Computed values

gas-phase reaction SeMe(NEt2) → SeMe + NEt2 by r²SCAN-D4//PBE0-D3(BJ) (remark: not checked against measurements) -> bond dissociation enthalpy at 298 K 175.3 kJ/mol
the gas-phase ligand exchange MoCp(CO)2(NO) + AlH3 → MoH(CO)2(NO) + AlH2Cp by PBE0-D3(BJ)//ωB97X-D3(BJ) (remark: not checked against measurements) -> reaction enthalpy at 298 K 221.1 kJ/mol
a-Si3N4 with an areal density of 4.3 per nm² for NH2 and 4.3 per nm² for NH, MoCl5 adsorbed on a full inhibitor layer of pivalic acid (bound by tBuCOOH + NH2* → C5H9O2* + NH3; 3.4 per nm²), less one molecule per cell,, 1.16 nm² surface unit cell, gas-phase pressure of 10 Pa by transition-state theory on optB88-vdW//r²SCAN+rVV10 (remark: not checked against measurements; one patch of a glass that a learned potential made; the slab has a lower form; with estimated vibrations) -> log10 of the equilibrium fractional coverage by the intact molecule, ignoring reactions (400 °C) -5.6
ZB InP, substitutional nitrogen impurity at the phosphorus site, neutral charge state by r2SCAN -> displacement of N from the lattice site 0.00 Å
clean Cu(100), C atom (bonded to 2 H, O and C) of intact adsorbed EtOH, surface concentration Γ = 0.99 nm⁻² by r²SCAN on r²SCAN+rVV10 geometries -> Bader charge of C (ground state) 0.44 e, Bader charge of C (with the core hole, counting its charge) -0.64 e, adsorbate's gain of Bader electrons with the core hole (which overstates the charge transfer) 0.39
Li single atom on pristine 1T-phase SnS2 monolayer, free-standing by rev-vdW-DF2 on r²SCAN+rVV10 geometries (remark: not checked against measurements) -> barrier to pass through the sheet from where it lands 2.71 eV
interstitial N at the Si-terminated CoSi2(111)/Ti(0001) coincidence interface, ground-state site, 1 solute atom / 0.86 nm², 7:12 surface-cell match, in-plane rotation 10.9°, strain in Ti -2.2% and -2.2% by r2SCAN (remark: an idealized interface, with no sites tried inside the Ti; the partner has distorted; the host has moments that may be an artifact; the interface was relaxed in a higher electronic state) -> shortest N-Ti distance from the solute 2.08 Å, Voronoi volume of the N solute 9.2 Å³
H_i near the HfO2/SiO2/Si0.75Ge0.25(001) interface (Si0.75Ge0.25 strained to Si), depth 6.6 Å in Si0.75Ge0.25 from interface 4 between its lower (001) face and SiO2, coordinated by 2 Si at q = +1, by 1 Si at q = -1 by HSE06 (remark: one site in one model; a metastable level; this method missed its lab check) -> transition level above valence band of Si0.75Ge0.25 (+1/0) 0.64 eV, transition level below conduction band of Si0.75Ge0.25 (+1/0) 0.27 eV, transition level above valence band of amorphous HfO2 (+1/0) 4.12 eV, transition level below conduction band of amorphous HfO2 (+1/0) 1.44 eV, transition level above valence band of amorphous SiO2 (+1/0) 4.69 eV, transition level below conduction band of amorphous SiO2 (+1/0) 2.79 eV
α-quartz SiO2, silicon interstitial, total spin moment of 0 μB in the +2 charge state and 1 μB in the +1 charge state, with a metastable structure in the +1 charge state by HSE06 (remark: one vibration describes it poorly; such barriers missed their lab check, and real ones can be far lower) -> Marcus capture barrier (electron capture at charge +2) 0.29 eV
an isolated pair of neutral Si and Pb atoms, lowest electronic state found, relative to the separate atoms by scalar-relativistic Hartree-Fock (remark: not checked against measurements; lacks spin-orbit coupling, which matters here) -> interaction energy (1.6 Å apart) 12.53 eV, interaction energy (1.8 Å apart) 5.487 eV, interaction energy (2 Å apart) 1.649 eV, interaction energy (2.2 Å apart) -0.016 eV
the gas-phase ion-pair formation e⁻ + MeN=CH2 → H2CN⁺ (rearranged) + CH3⁻ + e⁻, parent molecule: N-methylmethanimine by CCSD(T)//ωB97X-D3(BJ) (remark: not checked against measurements) -> thermochemical threshold energy at 0 K 10.35 eV
rock-salt TaC(001) / hcp Ru(0001) junction, stacking from bottom to top, 3:5 coincidence cell, strain ≤ 2.5%, close-packed rows rotated by 14° from one crystal to the next by LAK + Landauer transport (remark: the same calculation in r2SCAN missed its lab check on sharp joins of pure metals; an idealized interface) -> specific resistance 1.05 fΩ m², mean electron reflection probability (incident from the lower TaC) 43.9 %, mean electron reflection probability (incident from the upper Ru) 69.0 %, Landauer conductance per area 0.5356 ×10¹⁵ S/m²
CoSi2 in Fm-3m, free-standing 0.51 nm thick (111) film, 5 atomic layers, both faces Si-terminated and cut 1.53 Å above the next Si layer by RPBE on rescaled r²SCAN geometries (remark: this method missed its lab check on elements' work functions) -> work function 5.43 eV
amorphous In-Ga-Zn-O (In:Ga:Zn = 2:3:1), O atom (bonded to 1 In and 3 Ga; 3.26 Å from the defect) at interstitial H (charge -1; as a hydroxyl; nearest metals Ga at 2.5 Å, Ga at 2.6 Å, Ga at 2.6 Å, In at 2.9 Å and In at 2.9 Å) by r2SCAN (remark: not checked against measurements; a learned potential made the glass; it may ionize in a larger cell; metals trap two of the electrons, and in HSE06 such forms are almost never as stable as charge +1; without the cell's charged background, about 0.2 eV higher per unit of positive charge; with the core hole its sign may differ) -> initial-state O 1s binding-energy shift (relative to its element's mean in the defect-free film) 0.50 eV, initial-state O 1s binding-energy shift (relative to the same atom without the defect) 0.03 eV
H interstitial inside the layer of free-standing monolayer 1T-ZrS2 by r²SCAN+rVV10 (remark: depends on the cell's size; the same atoms are lower as another defect; not checked against measurements) -> binding energy of the free neutral atom to the sheet (positive if bound) 0.68 eV
bare Si(001)-2×1 surface, reaction Si3H8(g) → SiH(SiH3)2* + H* (dissociative adsorption; SiH(SiH3)2 goes to the Ge atom and H to the Si atom) at neighbouring atoms of two dimers in one row (bare Si and bare Ge), 2.36 nm² surface cell by HSE06-D3(BJ)//r²SCAN+rVV10 (remark: r2SCAN+rVV10 missed its lab check on barriers; a state with two lone dangling bonds may have a lower, spin-polarized form) -> activation barrier (from the adsorbed state) 0.57 eV, transition-state energy (relative to the separated reactants) -0.45 eV, reverse barrier 1.88 eV, overall barrier (largest rise from any state to a later one) 0.57 eV
AlH3Br(ads) → AlH3(ads) + Br(ads) on the Mo(110) surface by harmonic transition-state theory on RPBE//rev-vdW-DF2 (remark: no saddle, as the path falls straight to the products; further bonds break past the saddle) -> log10 of the backward rate constant in s⁻¹ (300 °C, per site at unit coverages) 9.2
normal O site near the interface of an amorphous SiO2 film on amorphous InGaZnO4 (model 2), 3.4 Å into the amorphous InGaZnO4 from interface 2, total charge +1, reaction: O-H → H on another O, sought towards the channel's middle by r2SCAN (remark: one path at one site in one model; the products have a lower arrangement; only H's modes are counted; not checked against measurements) -> zero-point correction to the forward barrier (with hydrogen) -0.146 eV, zero-point correction to the forward barrier (with deuterium) -0.103 eV, zero-point correction to the reverse barrier (with hydrogen) -0.134 eV, zero-point correction to the reverse barrier (with deuterium) -0.095 eV, zero-point correction to the reaction energy (with hydrogen) -0.012 eV, zero-point correction to the reaction energy (with deuterium) -0.009 eV
intermetallic Al3Sc in Pm-3m, freestanding 0.72 nm thick membrane with (110) surface orientation, made, thickness 5 atomic layers, two Al-terminated surfaces, plus an ordered top-side F adlayer, areal density 4.2 at./nm², T = 300 K, I ∥ [1-10] by r2SCAN (remark: not checked against measurements) -> ballistic conductance per width (Fermi level shifted by -0.2 eV) 5.78 G₀/nm, ballistic conductance per width (Fermi level shifted by -0.1 eV) 5.70 G₀/nm, ballistic conductance per width (Fermi level shifted by +0.1 eV) 4.67 G₀/nm, ballistic conductance per width (Fermi level shifted by +0.2 eV) 3.85 G₀/nm
cubic BAs, vacant boron site, net charge -3 e by r2SCAN (remark: such values missed their lab check) -> initial-state As 3d binding-energy shift from the perfect crystal (mean over 4 atoms 2.0 Å from the defect's centre) -2.50 eV
indium gallium zinc oxide InGaZnO4 in P2/m, substitutional tin impurity at the indium site complexed with a vacant indium site, Ga and Zn ordered in rows, charge -1, spin 1/2, on the In site with 6 O at a mean 2.19 Å and the In site with 6 O at a mean 2.19 Å, about C1 symmetry, nucleus: Ga with 5 O at 1.87 to 2.16 Å, 4.8 Å from the atom with the most spin by HSE06 (remark: the isotropic part lacks core polarization) -> isotropic ⁶⁹Ga hyperfine coupling a -3.10 MHz, axial ⁶⁹Ga hyperfine coupling b (A∥ = a + 2b) 0.21 MHz
SiH3 adsorbed on Si-terminated MnP-type RhSi(011) (axes b < a < c) by r²SCAN+rVV10//rev-vdW-DF2 (remark: the same calculation in rev-vdW-DF2 missed its lab check; some starts fell apart, so it may be short-lived) -> formation energy (against SiH4(g) and H2(g)) -1.26 eV
cubic Y2O3, germanium interstitial defect, in the lowest-energy configuration along its migration path by PBEsol (remark: a rival form or path lies close; not checked against measurements) -> relaxation volume (charge 0) 17.6 Å³
dissociative attachment of a free electron to CrOCl (gas phase, products CrCl⁻ and O) by r²SCAN-D4//ωB97X-D3(BJ) (remark: not checked against measurements; a ground state's spin is unsure) -> thermochemical threshold energy at 0 K 4.05 eV